First-principles data

Crystal, Space group, Theory, Result
CuFe5(PO4)6, R3, r²SCAN+U, on-site magnetic moment m_Cu -1.07 Bohr magnetons
NaSc4F12, I4/mmm, DFT-r2SCAN, on-site magnetic moment m_Sc 0.16 Bohr magnetons
Ag2FeF6, C2/m, r²SCAN+U, on-site magnetic moment m_Ag -0.28 Bohr magnetons; on-site magnetic moment m_Fe 4.00 Bohr magnetons
Na2ScNpS4, P2/m, DFT-r2SCAN, on-site magnetic moment m_Sc 0.05 Bohr magnetons; on-site magnetic moment m_Np 3.59 Bohr magnetons
Rb3PuF6, C2, r²SCAN+U, on-site magnetic moment m_Pu 4.37 Bohr magnetons
CaNbVIr2, I-4m2, DFT-r2SCAN, on-site magnetic moment m_Nb -0.09 Bohr magnetons; on-site magnetic moment m_V 0.38 Bohr magnetons; on-site magnetic moment m_Ir -0.04 Bohr magnetons
FeCoRh2, P4/mmm, DFT-r2SCAN, on-site magnetic moment m_Fe 3.41 Bohr magnetons; on-site magnetic moment m_Co 2.31 Bohr magnetons; on-site magnetic moment m_Rh 1.08 Bohr magnetons
CrWO4, Pc, r²SCAN+U, on-site magnetic moment m_Cr 2.51 Bohr magnetons; on-site magnetic moment m_W 0.43 Bohr magnetons
LiPa2UO8, F222, DFT-r2SCAN, on-site magnetic moment m_U 0.87 Bohr magnetons
MoNi14Ga, P4/mmm, DFT-r2SCAN, on-site magnetic moment m_Mo -0.06 Bohr magnetons
Gd3InN, Pm-3m, DFT-r2SCAN, on-site magnetic moment m_Gd 7.02 Bohr magnetons; on-site magnetic moment m_In -0.20 Bohr magnetons; on-site magnetic moment m_N -0.16 Bohr magnetons
Tl3Pu2VS6, C2/m, DFT-r2SCAN, on-site magnetic moment m_Pu 4.67 Bohr magnetons; on-site magnetic moment m_V 2.02 Bohr magnetons